DFT results

According to rev-vdW-DF2, the elementary step Mo(OH)* + * → MoO* + H* on Mo(110) (remark: this method puts whole depositions too far uphill) has a ΔE_rxn (species adsorbed separately) of -1.02 eV.
At the rev-vdW-DF2//r2SCAN+rVV10 level, the etch step *RuO3 + *Cl → RuO3Cl(g) (the Ru is an adatom, and takes Cl from the terrace) on Ru(0001) with a terrace Cl density of 4.0 per nm² (1.01 nm² cell) (remark: not checked against measurements; the open-shell product is less sure) shows an energy of reaction with the products at infinite separation of 5.92 eV.